{"formula": "cubic AlVMn2(100) surface", "sg": "Fm-3m", "case": "outermost layer 2 Mn, subsurface VAl", "xc": "r²SCAN", "vacuum work function [eV]": 3.67}
{"formula": "rhombohedral ZnMgSeS", "sg": "R3m", "case": "magnesium monovacancy (V(Mg))", "xc": "r2SCAN with HSE06 band edges", "luminescence band width at 300 K for capture of an electron by the defect with charge -1 [eV]": 0.42}
{"formula": "orthorhombic Li4GeO4", "sg": "Cmcm", "case": "iron dopant on a lithium site (Fe(Li)), Wyckoff position 8g (0.15, 0.27, 0.25)", "xc": "r2SCAN with HSE06 band edges", "zero-phonon line (ZPL) for electron capture at q = +2 [eV]": 4.28, "lattice relaxation energy for electron capture by the +2 charge state [eV]": 1.08, "average phonon energy ⟨ħω⟩ for electron trapping at a defect of charge +2 [meV]": 78, "HR factor S, lower limit (e⁻ capture, charge state +2)": 13.8, "classical energy barrier to non-radiative electron capture by the defect in charge state +2 [eV]": 2.38, "free-to-bound emission peak (radiative electron capture, initial q = +2) [eV]": 3.20}
{"formula": "rhombohedral HfMgN2(10-17) surface", "sg": "R-3m", "case": "outermost layer a half layer of Mg, subsurface N", "xc": "r²SCAN", "offset of occupied surface levels above the VB edge [eV]": 0.11, "mean of the two principal surface stresses (tension positive) [N/m]": 1.2}
{"formula": "Si", "case": "gallium substitutional adjacent to an antimony substitutional (Ga(Si)–Sb(Si))", "xc": "HSE", "net magnetic moment of the defect with charge 0 [μ_B]": 0}
{"formula": "ZnSiP1.781As0.219", "sg": "I-42d", "case": "random mixed crystal", "xc": "r²SCAN", "mixing enthalpy [meV per atom]": 2.7, "symmetric Margules parameter W [eV per shared site]": 0.056, "mass density [g/cm3]": 3.57, "excess volume relative to Vegard's law [%]": 0.0}
{"formula": "apatite-type Ba10P6O24S(01-11) surface", "case": "outermost layer O, subsurface Ba, O, O, PO, Ba, O, Ba, O, P and BaO3", "xc": "r²SCAN", "γ_surf [J m⁻²]": 0.63}
{"formula": "half-Heusler RuVSb", "sg": "F-43m", "case": "oxygen dopant on an antimony site (O(Sb)), in the growth environment that most promotes this defect", "xc": "r2SCAN with HSE06 band edges", "defect formation energy with E_F halfway between the VBM and CBM [eV]": 6.26}